DFT results

formula  symmetry  method  ΔEf [eV per atom]
Li2MgSn  F-43m, cubic  DFT-PBEsol  -0.38